[r²SCAN] platinum disulfide, Fe_Pt center in a sheet, 25% Fe: out-of-plane distance between the outermost atoms = 2.522 Å, average distance from the dopant site to its 6 nearest neighbors = 2.313 Å, per-atom area change ΔA/A0 = -2.622 %